vacuum-separated ZrO2 (-111) slab containing 5 cation layers and constructed from the monoclinic structure (space group P21/c), 3 H2O adsorbed on each surface per 44 Å² cell by r²SCAN on r²SCAN+rVV10 geometries (remark: the same calculation in r2SCAN+rVV10 missed its lab check) → γ_surf (mean of both faces, relative to the crystal and free H2O at 0 K) -0.14 J m⁻², mean H2O uptake energy per molecule, relative to the adsorbate-free film (negative if downhill) -1.182 eV
a free-standing (110) film of 8 cation layers cut from monoclinic (P21/c) Hf0.5Zr0.5O2, Hf and Zr in alternate planes, with 4 H2O taken up on each face per 38 Å² cell by r²SCAN on r²SCAN+rVV10 geometries (remark: the same calculation in r2SCAN+rVV10 missed its lab check) → γ_surf (mean of both faces, relative to the crystal and free H2O at 0 K) -0.63 J m⁻², mean H2O uptake energy per molecule, relative to the adsorbate-free film (negative if downhill) -1.317 eV
self-supporting (110)-cut sheet of orthorhombic HfO2 (polar space group Pmn2_1, No. 31) made up of 8 layers of cations, indices in the a, b, c = 3.4, 5.1, 3.8 Å setting, adsorbate-free by one-shot HSE06 on r²SCAN+rVV10 orbitals and geometries (remark: not checked against measurements) → γ_surf (mean of both faces) 1.29 J m⁻², E − E(bulk monoclinic P21/c) 370.5 meV per cation, energy of the parent bulk crystal relative to the bulk monoclinic (P21/c) phase 136.2 meV per cation